{"formula": "Mg2Ag5Sn", "sg": "Pbam", "xc": "r2SCAN meta-GGA", "bulk modulus B [GPa]": 81}
{"formula": "LaGeS3", "sg": "P21/c", "xc": "r2SCAN+rVV10", "bulk modulus B [GPa]": 51}
{"formula": "orthorhombic Sc2SeS2", "sg": "Fddd, No. 70", "xc": "r2SCAN+rVV10", "bulk modulus B [GPa]": 62}
{"formula": "trigonal MgZn2N2", "sg": "P-3m1, No. 164", "xc": "r2SCAN meta-GGA", "bulk modulus B [GPa]": 144}
{"formula": "monoclinic Sr7Cu8CoO16", "sg": "Cm, No. 8", "xc": "r2SCAN+U", "bulk modulus B [GPa]": 112}
{"formula": "triclinic Bi2AsS2", "sg": "P-1, No. 2", "xc": "r2SCAN+D4", "bulk modulus B [GPa]": 21}
{"formula": "monoclinic FeSiB", "sg": "C2/m, No. 12", "xc": "r2SCAN meta-GGA", "bulk modulus B [GPa]": 212}
{"formula": "orthorhombic TcFe14Co", "sg": "Cmmm, No. 65", "xc": "r2SCAN meta-GGA", "bulk modulus B [GPa]": 167}
{"formula": "tetragonal Mg3Pd4Si", "sg": "P4/mmm, No. 123", "xc": "r2SCAN+rVV10", "bulk modulus B [GPa]": 118}
{"formula": "WZnAl2", "sg": "P4/nmm", "xc": "DFT (PBEsol)", "bulk modulus B [GPa]": 157}
{"formula": "rhombohedral Bi2MnTe4", "sg": "R-3m, No. 166", "xc": "r2SCAN+rVV10", "bulk modulus B [GPa]": 33}
{"formula": "CaMg8", "sg": "I4/mmm", "xc": "r2SCAN meta-GGA", "bulk modulus B [GPa]": 35}